Calculated properties

Formula, Case, Method, Upward displacement of the Pt atom at 21.26 fs [Å], Upward displacement of the Pt atom at 38.55 fs [Å], Upward displacement of the Pt atom at 61.22 fs [Å], Upward displacement of the Pt atom at 82.81 fs [Å], Upward displacement of the Pt atom at 114.23 fs [Å], Upward displacement of the Pt atom at 150.23 fs [Å]
clean Pt(111), "recoil ejection of Pt from the surface, 0.80 nm² cell at 0 K, one run after an energy transfer of 7.781 eV knocks the outermost Pt outward along the normal, initially 9 Pt–Pt bonds to the surface", r²SCAN molecular dynamics, 0.58, 1.03, 1.56, 2.01, 2.54, 3.00